{"compound": "PdSn5", "space_group": "Fmmm", "system": "Bi substituting for Sn (site 1 of 3), 1 in 20", "method": "DFT (LDA)", "density of electronic states g(E) within roughly 0.4 eV on either side of the Fermi level [states/eV per atom]": 0.425}
{"compound": "Ba3 Sb3 Sr2", "space_group": "P63/mcm", "system": "calcium on the strontium site, 1 of 12 replaced", "method": "r²SCAN+SOC", "density of electronic states g(E) within roughly 0.4 eV on either side of the Fermi level [states/eV per atom]": 0.379}
{"compound": "Ag2 Al3 Cu2", "space_group": "R3m", "system": "neutral copper-site vacancy (next to 6 Al and 6 Cu), 28 atoms/cell", "method": "DFT-r2SCAN", "density of electronic states g(E) within roughly 0.4 eV on either side of the Fermi level [states/eV per atom]": 0.273}
{"compound": "Ba1 Cu2 P4", "space_group": "I4/mmm", "method": "DFT-PBEsol", "density of electronic states g(E) within roughly 0.4 eV on either side of the Fermi level [states/eV per atom]": 0.356}